Crystal  Case  Method  Remark  Indium-chlorine distance in the transition-state geometry, for the bond that forms [Å]  Oxygen-hydrogen distance in the transition-state geometry, for the bond that forms [Å]  Interatomic Cl-H distance in the activated complex (bond cleaved by the reaction) [Å]  Interatomic O-In distance in the activated complex (bond cleaved by the reaction) [Å]  Interatomic O-Ga distance in the activated complex (bond cleaved by the reaction) [Å]  Lower bound on the barrier's imaginary frequency along the reaction coordinate at the transition state [cm^-1]
clean a-InGaZnO<sub>4</sub>  etch step *In + *OH + HCl(g) → *In-Cl + H2O(g) (HCl turning OH into H2O, with its Cl going to In; once the site has reacted with 1 HCl), 1.16 nm² cell  r²SCAN+rVV10  one patch of a glass that a learned potential made; the reference surface relaxed to a lower form  2.65  1.37  1.44  2.25  1.92  389